When an O atom (bonded to 3 Ga; 2.71 Å from the defect) at an O vacancy with one H 4.0 Å away (charge +1; as H on metal; the missing O was bonded to 3 Ga; the metals nearest to the vacant site are Ga at 1.7 Å, Ga at 2.1 Å, Ga at 2.4 Å, Ga at 3.0 Å and Ga at 3.4 Å) in amorphous GaZnO_x (Ga/Zn = 5/1) is calculated with r²SCAN (remark: not checked against measurements; a learned potential made the glass; includes a lasting rearrangement of the glass; without the cell's charged background, about 0.2 eV higher per unit of positive charge; with the core hole its sign may differ), the O 1s binding energy shift in the initial-state approximation, relative to the O mean in the pristine film is 0.69 eV and the initial-state contribution to the O 1s binding energy shift, referenced to the same atom with no defect present is -0.06 eV.